DFT results

Compound; Space group; Functional; Remark; Mean first-shell distance ⟨R⟩ for the Hf site [Å]
HfSiC2; Cm, #8; LDA; -; 2.215
Hf3NiSi4; Pm, #6; PBEsol; -; 2.809
Hf4BNS2; P-3m1; PBEsol; doubtful: the result may have an error that comes from the set-up or the analysis; 2.407